According to r2SCAN meta-GGA, Pd3CdO4(111) surface (Pm-3n) (Cd termination above Pd3O4) has a work function of 4.13 eV.
According to r2SCAN meta-GGA, InCu(10-10) surface (P6/mmm) (InCu termination above In) has a work function of 4.42 eV.
At the r2SCAN meta-GGA level, Sn2Ag2Ba(001) surface (I4/mmm) (Sn termination above 2 Ag) shows a work function of 4.39 eV.
According to r2SCAN meta-GGA, the (111) surface of Ti6Rh7Al16 (Fm-3m) (ending in 3 Ti over 3 Al) has a work function of 4.02 eV.